baddeleyite-type hafnium oxide, complex of Hf-site Y and a missing O atom, charge -1, on the O site with 3 Hf at 2.04 to 2.14 Å, atom: Y with 6 O at 2.16 to 2.40 Å, part of the defect by HSE06 ΔSCF on r²SCAN geometries (remark: such values missed their lab check, which had only other elements) → core-level Y 3d binding-energy shift (relative to Y on Hf's site at charge -1) -0.28 eV
amorphous In-Ga mixed oxide with a molar In-to-Ga ratio of 2:1, H atom (of a hydroxyl; nearest O at 0.974 and 2.08 Å; its O has In at 2.17 Å (which has 6 O), In at 2.20 Å (6 O), In at 2.27 Å (6 O)) at an O vacancy holding two H (charge +2; as one H on metal and a hydroxyl; the missing O was bonded to 1 In and 2 Ga; nearest metals Ga at 2.0 Å, Ga at 2.1 Å, In at 2.4 Å, In at 3.0 Å and Ga at 3.7 Å) by HSE06 on r²SCAN geometries (remark: such values missed their lab check, which had only other elements; a learned potential made the glass) → quadrupole coupling C_Q of ²H 0.273 MHz, field-gradient asymmetry η 0.01
OH-terminated amorphous InGaZnO4 (6.9 OH nm⁻²), surface O atom (bonded to 2 Ga, and to Ta of the adsorbate; 1.5 Å below the adsorbate-free surface's top heavy atom) beside the adsorbed product of the step O-Ta(NtBu)(NEt2)2* + H2O → O-Ta(NtBu)(NEt2)(OH)* + HNEt2 (earlier: Ta(NtBu)(NEt2)3 binds at O-H and loses NEt2 as HNEt2), θ = 0.86 nm⁻² by PBEsol ΔSCF on r²SCAN+rVV10 geometries (remark: its lab check passed, but had no case like this; one small patch, and a learned potential made the glass; the surface is metastable, as it has a lower form; the product may have lower forms) → core-level O 1s binding energy (from the vacuum level of the adsorbate-free surface, calibrated to one measured line) 535.33 eV, core-level O 1s binding-energy shift (relative to the substrate's own line) 0.69 eV
bare Cu(111) surface, C atom (in CH3; bonded to 3 H, and to 3 Cu of the surface) of reacted CdMe2 (split into CH3Cd (on Cu) and CH3 (on Cu)), θ = 1.14 nm⁻² by r²SCAN ΔSCF on r²SCAN+rVV10 geometries (remark: its lab check passed, but had no case like this; other products may be lower) → core-level C 1s binding energy (from the Fermi level, calibrated to one measured line) 283.59 eV